Calculated properties

Crystal; Space group; System; Method; Remark; E_core (rc = b) [eV/Å]; Dislocation line energy (core + elastic) [eV/Å]
InP; F-43m, no. 216; perfect 0° (screw) dislocation, b = 1/2⟨110⟩, ξ ∥ ⟨110⟩, most favourable core geometry identified, periodic array of dipoles with cores spaced 20 Å; DFT-r2SCAN; "not checked against measurements; a split core, whose energy depends on the cell; the lowest core is split in two, so its energy depends on the cell"; 0.350; 0.656